DFT results

zirconium aluminum carbide (Zr2Al4C5) (R-3m), C self-interstitial by DFT-r2SCAN (remark: with the framework broken) => Eb of one added C atom -1.76 eV
scandium hafnium nitride (ScHf2N3) (P-3m1), C interstitial by DFT-r2SCAN (remark: with one N atom pushed out of its site) => Eb of one added C atom -4.17 eV, ΔV on adding one C atom 12.0 Å³